Calculations on anatase TiO2 with 1 Al for Ti and 1 V for Ti in 8 formula units (lowest arrangement found, stress-free, space group P-42m, the ideal anatase cell's axes a ≤ b) with LDA (remark: not checked against measurements; functionals disagree on whether it's polar; includes local shifts around the defects) yield a polarization estimated from nominal ionic charges of 0.0 μC/cm².
Calculations on the gas-phase reaction Mo(OiPr)4 → MoH(OiPr)3 + Me2CO with ωB97M(2)//PBE0-D3(BJ) (remark: not checked against measurements; a ground state's spin is unsure) yield a single-step barrier height in enthalpy at 298 K of 115.2 kJ mol⁻¹.
Calculations on PH3 on amorphous SiO2 with 4.1 Si-CH3 groups/nm² (molecularly adsorbed at 0.69 per nm²) with r2SCAN+rVV10 (remark: one small patch, and a learned potential made the glass) yield a shortest non-bonded adsorbate P to surface O distance of 3.43 Å and a largest Δr(P–H) upon adsorption of -0.002 Å.
Calculations on ZrO2:Gd,Ti (P21/c monoclinic), Gd on 6.25% and Ti on 3.12% of cation sites, compensating vacancies on 1.56% of O sites (cell and ions relaxed to zero stress, single Zr29Gd2TiO63 SQS cell) with r2SCAN (remark: not checked against measurements) yield a minimum pseudocubic lattice parameter of 5.183 Å, an intermediate axis length of the pseudocubic unit cell of 5.234 Å and a longest cell edge in the pseudocubic setting of 5.337 Å.
With r2SCAN ΔSCF on r2SCAN+rVV10 geometries, we obtain for a C atom (bonded to 3 H and C) of gaseous acetaldehyde (MeCHO) (free gas-phase molecule) a C 1s BE (vs. E_vac, one-point calibration to experiment) of 291.47 eV, a shift in C 1s core ionisation energy relative to carbon attached to 4 H in CH4 gas of 0.63 eV, an initial-state contribution to the carbon 1s chemical shift from carbon with 4 bonded hydrogen neighbours in CH4 vapour of 0.97 eV and a screening contribution to the C 1s binding energy shift with respect to C bound to 4 H atoms in gaseous CH4 of -0.34 eV.
Calculations on an H on metal at an O vacancy holding one H (charge -1; with two electrons trapped on metals) in amorphous phase of In-Ga-Zn-O with 4:2:3 cation stoichiometry with r2SCAN (remark: such values missed their lab check, which had only other elements; a learned potential made the glass; most sites may ionize in a larger cell; some sites include a lasting rearrangement of the glass; most sites are probably less stable than at charge +1) yield a magnitude of the ²H NQCC C_Q, 15-site average of 0.060 MHz, a smallest absolute ²H quadrupole coupling constant C_Q among 15 sites of 0.026 MHz, a maximum magnitude of the ²H quadrupolar coupling constant C_Q over 15 sites of 0.088 MHz, a 1σ variation over 15 sites in the unsigned ²H NMR quadrupolar coupling C_Q of 0.017 MHz, a size of the quadrupole coupling C_Q of ²H (mean over the 4 sites where it's bonded to 1 Ga and 1 Zn) of 0.070 MHz and a size of the quadrupole coupling C_Q of ²H (mean over the 3 sites where it's bonded to 2 In) of 0.056 MHz.
With RPBE//rev-vdW-DF2, we obtain for the reaction H2* → 2 H* on Si-terminated CoSi2(111) precovered with 8.1 Cl per nm² (slab area 1.12 × 10⁻¹⁴ cm² per cell) (remark: the surface itself rearranges; DFT didn't follow the whole path) a reaction barrier measured from the adsorbed reactant of 1.37 eV, a reverse reaction barrier with respect to separately adsorbed products of 1.44 eV and a transition-state energy referenced to the vapour-phase reactant of 1.38 eV.
With PW6B95-D3(BJ)//ωB97X-D3(BJ), we obtain for the reactant complex of the gas-phase reaction Mo(cyclo[CH2CHCHCHCHCHCH])(CO)2 + SiH3OH → MoH(cyclo[CH2CHCHCHCHCHCH])(OSiH3)(CO)2 (singlet; second reactant: a molecular model of a lone silanol, in its smallest model; surface modeled: silica) (remark: not checked against measurements) an enthalpy at 298 K with respect to the infinitely separated reactants of -103.8 kJ mol⁻¹.